{"formula": "amorphous InGaZnO4", "case": "O atom (bonded to 2 In, 1 Ga and 1 Zn; 3.43 Å from the defect) at interstitial H (charge -1; as a hydroxyl; nearest metals Zn at 2.4 Å, Ga at 2.7 Å, In at 2.8 Å, In at 2.9 Å and Zn at 3.3 Å)", "xc": "HSE06 on r2SCAN geometries", "remark": "such values missed their lab check; a learned potential made the glass; metals trap two of the electrons, and in HSE06 such forms are almost never as stable as charge +1; includes a lasting rearrangement of the glass", "C_Q(¹⁷O) [MHz]": 2.38}